First-principles data

r2SCAN+rVV10 predicts that LiSbTe2 (P-3m1, no. 164) has a calculated density of 5.65 g/cc, an energy relative to competing phases of 28 meV atom⁻¹ and a cohesive energy of 2.84 eV per atom.
DFT (r2SCAN) gives TiTaAuN (R-3m, no. 166) a K0 of 209 GPa.